When La1 Ni2 Sc1 Si2(112̄0) [#164] (6.2 Å film) is calculated with r2SCAN+rVV10, the density of states within about 0.2 eV of the Fermi level is 0.736 states/eV per atom.

When Hf replacing Nb (site 2 of 2) in Nb2 Pt1 S8 Ti1 [#156] (1 in 8) is calculated with r2SCAN+D3(BJ), the lattice constant a is 3.440 Å, the lattice constant c is 22.74 Å, the mean distance from the doped site to its 6 nearest neighbours is 2.515 Å and the change in volume per atom is 0.713 %.

We ran HSE06 on Te replacing S (next to 1 Ag, 2 In and 1 Sn) in Ag1 In3 S8 Sn2 [#160] (1 in 16) (remark: doubtful: the average over energy may be far from the value at the Fermi level itself, and can even change the other way) and found that its density of states within about 0.4 eV of the Fermi level is 0.042 states/eV per atom.

When Pd4 W1(0 0 1) [#87] (9.6 Å film) is calculated with WC, the work function is 4.84 eV.

We ran r2SCAN+SOC on the (100) surface of PdAuAg4 [C2/m] (8.5 Å film) and found that its calculated band gap is 0.00 eV.

We ran LDA on I replacing Te (site 3 of 4) in Cs1 Te4 [#14] (1 in 32) and found that its calculated widest gap near the Fermi level is 0.211 eV and its calculated gap between filled and empty levels is 0.000 eV.

When LaW17C18 [R3m] is calculated with HISS, the density of states within about 0.4 eV of the Fermi level is 0.241 states/eV per atom.

When Mo1 Rh2 Zn1(1 1 0) [#123] (7.9 Å film) is calculated with HSE06, the work function is 4.65 eV.